Calculated properties

Compound; Symmetry; Case; Method; Q_Bader(Fe), lowest-energy state [e]; Fe magnetic moment in the lowest-energy configuration [μ_B]; Ground-state relaxation volume [Å3]; Nearest iron-carbon separation in the lowest-energy state [Å]; Nearest iron-molybdenum separation in the lowest-energy state [Å]
molybdenum hemicarbide; Pbcn; diffusion of interstitial Fe, axes a < c < b; r²SCAN; -0.13; 1.88; 12.0; 2.21; 2.33